r²SCAN+SOC predicts that A15 AuTa₃ [Pm3̄n] has a density of states within about 0.4 eV of the Fermi energy of 1.028 states/eV per atom.
DFT (PBEsol) gives AuS₄V₂ [Imm2] a density of states within about 0.4 eV of the Fermi energy of 0.593 states/eV per atom.
hybrid DFT (HSE06) gives the Nb_Ta defect in GeMnTa [P6̄2m] (1 in every 9 substituted) a density of states within about 0.4 eV of the Fermi energy of 0.352 states/eV per atom, a degree of spin polarisation around EF of 28.73 %, a total magnetic moment per cell of 28.47 μB and a highest spin magnetic moment among all atomic sites of 3.580 μB.
DFT (r2SCAN) predicts that the Si_Cu[0] defect (next to 8 Cu and 2 Si) in CaCu₁₁Si [P1̄] (cell size N_atoms = 26) has a density of states within about 0.4 eV of the Fermi energy of 0.313 states/eV per atom.
vdW-DF-cx predicts that Au₄HfHg [C2/m] has a density of states within about 0.4 eV of the Fermi energy of 0.332 states/eV per atom.
r²SCAN+SOC predicts that AlPd₆Sn₂ [P6̄2m] has a density of states within about 0.4 eV of the Fermi energy of 0.311 states/eV per atom.
hybrid DFT (HSE06) predicts that the Ga_Sb defect (site 3 of 3) in La₄Ni₃Sb₈ [Fmm2] (1 in every 16 substituted) has a density of states within about 0.4 eV of the Fermi energy of 0.371 states/eV per atom.
r²SCAN+D3(BJ)-ATM gives the Na_Ca defect in Ca₂SrZn₉ [C2/m] (1 in every 6 substituted) a density of states within about 0.4 eV of the Fermi energy of 0.374 states/eV per atom.
DFT (r2SCAN) gives the Mg_Ni defect in infinite-layer LaNiO₂ (1 in every 8 substituted) a density of states within about 0.4 eV of the Fermi energy of 0.091 states/eV per atom, a degree of spin polarisation around EF of 9.97 %, a total magnetic moment per cell of 1.04 μB and a highest spin magnetic moment among all atomic sites of 1.014 μB.
DFT (PBEsol) gives the Zn_Ni defect in Ba₃CaNi [R3̄m] (1 in every 7 substituted) a density of states within about 0.4 eV of the Fermi energy of 0.978 states/eV per atom.
rVV10 gives PdBiAs [P213] a density of states within about 0.4 eV of the Fermi energy of 0.429 states/eV per atom.
DFT (r2SCAN) gives the Zr_Bi[0] defect in Bi₂Hf₃VZr₃ [P31m] (cell size N_atoms = 27) (remark: doubtful: the average over energy may be far from the value at the Fermi level itself, and can even change the other way) a density of states within about 0.4 eV of the Fermi energy of 0.855 states/eV per atom.
DFT (LDA) predicts that the Sr_Ca defect in 6R-calcium disilicide [R3̄m] (1 in every 8 substituted) has a density of states within about 0.4 eV of the Fermi energy of 0.199 states/eV per atom.
r²SCAN+rVV10 gives La2CoNiN [P4/mmm] a density of states within about 0.4 eV of the Fermi energy of 0.608 states/eV per atom.
r²SCAN+SOC predicts that the Sb_Ge defect (9-fold site) in Ge₄Ni₄Pd₃ [Imm2] (1 in every 12 substituted) has a density of states within about 0.4 eV of the Fermi energy of 0.412 states/eV per atom.
HSE06+D3(BJ) gives ordered SnS₁.₅Te₀.₅ [P1] a density of states within about 0.4 eV of the Fermi energy of 0.085 states/eV per atom.
DFT (LDA) gives a neutral S vacancy (site 3 of 5) in Sn4S5Te3 [P3m1] (36-atom cell) a density of states within about 0.4 eV of the Fermi energy of 0.463 states/eV per atom.
DFT (r2SCAN) gives N substituting for O (next to 2 Sc, 1 V and 1 Zn) in ScZnVO4 [Imma] (1 in 16) (remark: doubtful: the cells may differ in a second way, such as a distortion that only some of them made, so their differences needn't come from the stated change) a density of states within about 0.4 eV of the Fermi energy of 0.081 states/eV per atom.
hybrid DFT (HSE06) predicts that the Zn_Al defect (site 1 of 2) in AlGaMn [Amm2] (1 in every 12 substituted) has a density of states within about 0.4 eV of the Fermi energy of 0.296 states/eV per atom, a degree of spin polarisation around EF of -13.32 %, a total magnetic moment per cell of 32.19 μB and a highest spin magnetic moment among all atomic sites of 3.213 μB.
DFT (r2SCAN) predicts that the Sb_Ge defect in Co₅Fe₂Ge [Pbam] (1 in every 4 substituted) has a density of states within about 0.4 eV of the Fermi energy of 0.604 states/eV per atom, a degree of spin polarisation around EF of -47.84 %, a total magnetic moment per cell of 54.84 μB and a highest spin magnetic moment among all atomic sites of 3.062 μB.
hybrid DFT (HSE06) gives the Pb_Ga defect (12-fold site) in Ga₅PdSc₃ [P6̄2m] (with 10% lead) a density of states within about 0.4 eV of the Fermi energy of 0.271 states/eV per atom.
BLYP gives the Fᵢ[0] defect in C₇GeSi₇Sn [Pmm2] (cell size N_atoms = 32) a density of states within about 0.4 eV of the Fermi energy of 0.053 states/eV per atom.
DFT (r2SCAN) predicts that the Mn_Pd defect in NbPd₂ [Immm] (with 10% manganese) has a density of states within about 0.4 eV of the Fermi energy of 0.634 states/eV per atom, a degree of spin polarisation around EF of -7.51 %, a total magnetic moment per cell of 3.976 μB and a highest spin magnetic moment among all atomic sites of 3.994 μB.
DFT (PBEsol) gives LaPt₄ [I4/mmm] a density of states within about 0.4 eV of the Fermi energy of 1.033 states/eV per atom, a VRH shear modulus G of 25.00 GPa, an E_VRH of 71.50 GPa, an elastic constant C11 of 233.8 GPa, an elastic constant C12 of 164.4 GPa and an elastic constant C13 of 133.3 GPa.
DFT (r2SCAN) predicts that the Mo_Nb defect (next to 8 Nb) in Nb₃Ru [Fm3̄m] (1 in every 24 substituted) (remark: doubtful: the k-mesh, or the interpolation on it, may be too coarse) has a density of states within about 0.4 eV of the Fermi energy of 0.558 states/eV per atom.
DFT (r2SCAN) predicts that the O_N defect (site 3 of 6) in CN₆Nb₄Ta₃ [I4mm] (with 8.33% oxygen) has a density of states within about 0.4 eV of the Fermi energy of 0.377 states/eV per atom.
rMS-RPBEl gives the W_Ta defect in MgRh₂Ta [P4/mmm] (1 in every 8 substituted) a density of states within about 0.4 eV of the Fermi energy of 0.534 states/eV per atom.
DFT (r2SCAN) predicts that the Al_Sn defect (site 1 of 2) in AuBa₂Sn₃ [Fmmm] (1 in every 12 substituted) has a density of states within about 0.4 eV of the Fermi energy of 0.371 states/eV per atom.
r²SCAN+SOC gives the As_Al defect in B2 cobalt aluminide [Pm3̄m] (with 25% arsenic) a density of states within about 0.4 eV of the Fermi energy of 0.267 states/eV per atom, a total magnetic moment per cell of 2.588 μB, a highest spin magnetic moment among all atomic sites of 0.754 μB and a largest single-atom μ_orb (magnitude) of 0.018 μB.
rev-vdW-DF2 gives the Liᵢ[0] defect in SSe₅Sn₂Ta [Cm] (cell size N_atoms = 27) a density of states within about 0.4 eV of the Fermi energy of 0.291 states/eV per atom.
DFT (PBEsol) predicts that Zr substituting for Ta (next to 12 Cr, 3 Hf and 1 Ta) in HfTa2Cr8Al [P3m1] (1 in 6) has a density of states within about 0.4 eV of the Fermi energy of 0.809 states/eV per atom.
MN15-L gives Pd₃Se₂Te₈Ti₂ [P3m1] a density of states within about 0.4 eV of the Fermi energy of 0.552 states/eV per atom.